## IrNi2PdSi2 (space group P4mm, tetragonal)
DFT-LDA results
calculated band gap: 0.00 eV

## Ag2BeI4(1 0 1) surface (space group I-42m, tetragonal), slab thickness = 11.2 Å
HSE06 hybrid DFT results
calculated band gap: 3.87 eV

## CuInMgTi (space group P4mm, tetragonal)
r2SCAN+rVV10 results
calculated band gap: 0.00 eV

## As2GeTe4 (space group R-3m, rhombohedral), 2D form, 2L
HSE06 hybrid DFT results
calculated band gap: 0.68 eV

## Al6Cu2NiPt(0 1 0) surface (space group Cm, monoclinic), slab thickness = 8.3 Å
MS0 results
calculated band gap: 0.00 eV

## Hf2TaS3Se3 (space group R3), sheet, 2 layers
rVV10 results
calculated band gap: 0.00 eV

## Mg2Ni3P(10-10) surface (space group P63/mmc, hexagonal), slab thickness = 4.2 Å
DFT (PBEsol) results
calculated band gap: 0.00 eV

## aluminum (Al), (10-11) thin film, film thickness ~11 Å
WC results
calculated band gap: 0.00 eV

## Al6CuNi3 (space group Amm2, orthorhombic)
rev-vdW-DF2 results
calculated band gap: 0.00 eV

## Ag2Pd3S(0 0 1) surface (space group P4132, cubic), slab thickness = 7.2 Å
TASK results
calculated band gap: 0.00 eV
experimental value: bulk Ag2Pd3S (phase not stated): band gap = 0 eV (a metal, no gap)

## Pd3Sn4 (space group P-1)
DFT (PBEsol) results
calculated band gap: 0.00 eV

## Cs3FH2(1 0 0) surface (space group I4/mmm, tetragonal), slab thickness = 4.3 Å
DFT (PBEsol) results
calculated band gap: 2.36 eV